Calculated properties

Fe2Cl7 in P-31m by r2SCAN+rVV10 => crystal density 2.48 g/cm3, energy relative to the most stable decomposition products 158 meV atom⁻¹, cohesive energy per atom 3.01 eV per atom